Compound  Symmetry  Method  Result
SnGeO4  P2_1/c  HSE  net moment 0.00 μB per atom
Mg2Ga2Te5  P-3m1  HSE  calculated band gap 0.76 eV